Crystal; Case; Theory; Remark; Result
the reaction N2* → 2 N* on Co/Si-terminated CoSi(100); -; harmonic transition-state theory on r²SCAN+rVV10//rev-vdW-DF2; "the same calculation in rev-vdW-DF2 missed its lab check on barriers; the energy of spin polarization is rev-vdW-DF2's; the slab's lower magnetic state isn't used"; log10 of the backward rate constant in site⁻¹ s⁻¹ at 300 °C and unit coverages -4.6
polar orthorhombic ZrO2 with Si substituting for 6.25% of the cations; in-plane lattice fixed to the polar phase's (111) plane at 0% biaxial strain, most stable orientation of this phase, one Zr30Si2O64 special quasirandom structure; r2SCAN; not checked against measurements; total energy difference with respect to the Pca2_1 ferroelectric film 0.0 meV per formula unit
gaseous V(O)Me3; name: trimethyloxovanadium; ωB97M-V//ωB97X-D3(BJ); "not checked against measurements; unsure, as CCSD(T) disagrees"; vertical detachment energy (VDE) of the anion 2.10 eV
fluorine substituting for oxygen in amorphous indium gallium oxide with In:Ga = 1:5; 3-fold O site, pre-defect bonds to Ga of 1.84/1.90/1.98 Å; HISS; "a learned potential made the glass; not checked against measurements; one site in one model"; "incorporation energy of ½F2 into the O vacancy (initial charge 0, final charge +1, Fermi energy at the CBM, negative if exothermic) -4.06 eV; incorporation energy of ½F2 into the O vacancy (initial charge +2, final charge +1, Fermi energy at the CBM, negative if exothermic) -5.03 eV"